tetragonal ordered Hf₀.₈Zr₀.₂Ni₃ [P4/mmm, tetragonal] by r2SCAN meta-GGA → bulk modulus B 196 GPa
trigonal strontium lutetium hafnium sulfide SrLu₂Hf₄S₁₂ [P3̄1m, trigonal] by r2SCAN meta-GGA → bulk modulus B 30 GPa